Calculated properties

Compound  Symmetry  Functional  Result
Rb2LiU2S6  C2/m  r²SCAN+rVV10  d_NN(U–S) 2.65 Å; d_NN(Li–S) 2.74 Å; d_NN(Rb–S) 3.30 Å
LaScP  I4/mmm  DFT (r2SCAN)  d_NN(Sc–P) 2.81 Å; d_NN(La–P) 3.14 Å
Cu₂FeI₄  I4̄2m  r²SCAN+U+rVV10  d_NN(Cu–I) 2.60 Å; d_NN(Fe–I) 2.66 Å
CaAs₂O₆  C2/c  DFT (r2SCAN)  d_NN(As–O) 1.67 Å; d_NN(Ca–O) 2.43 Å